We ran r2SCAN+SOC on rhombohedral Pb2CdSnTe4 (R-3m, no. 166) and found that its cell volume per atom is 32.4 Å³ per atom.
We ran r²SCAN on rhombohedral Al3Se2 (R-3m, no. 166) and found that its cell volume per atom is 19.8 Å³ per atom.
We ran MS0 on orthorhombic Fe3Ni (Cmmm, no. 65) and found that its cell volume per atom is 11.3 Å³ per atom.
We ran r²SCAN on orthorhombic Ca2MnO3 (Immm, no. 71) and found that its cell volume per atom is 12.8 Å³ per atom.
When cubic SrNbSe3 (Pm-3m, no. 221) is calculated with rSCAN, the cell volume per atom is 26.2 Å³ per atom.
When RbLuTe2 (P63/mmc) is calculated with PBEsol, the cell volume per atom is 34.7 Å³ per atom.
When orthorhombic Mg2Zn3Se4Te (Imm2, no. 44) is calculated with HSE06, the cell volume per atom is 25.5 Å³ per atom.
We ran WC on orthorhombic Hf2OF5 (Immm, no. 71) and found that its cell volume per atom is 17.0 Å³ per atom.
When U2Ni2In (P4/mbm) (+0.8% biaxial strain in the (001) plane) is calculated with PET-OMat-S (machine-learned potential), the cell volume per atom is 19.3 Å³ per atom.
We ran LDA on cubic lithium hexahydridoplatinate(IV) (Fm-3m, no. 225) and found that its cell volume per atom is 7.7 Å³ per atom.
We ran r2SCAN+rVV10 on monoclinic V2CrRh5 (Cm, no. 8) (remark: doubtful) and found that its cell volume per atom is 13.4 Å³ per atom.
We ran r²SCAN on monoclinic La5YSb6 (C2/m, no. 12) and found that its cell volume per atom is 34.4 Å³ per atom.
When tetragonal YAlO2S (P4mm, no. 99) is calculated with r²SCAN, the cell volume per atom is 14.6 Å³ per atom.
When orthorhombic InB2Sb3 (Imm2, no. 44) is calculated with PET-OMat-S (machine-learned potential), the cell volume per atom is 23.1 Å³ per atom.
When tetragonal cadmium diarsenide (I4_122, no. 98) is calculated with PBEsol, the cell volume per atom is 24.5 Å³ per atom.
When Fe5Pt4 (I4/mmm) (spins alternating (001) planes) is calculated with PBEsol, the cell volume per atom is 13.0 Å³ per atom.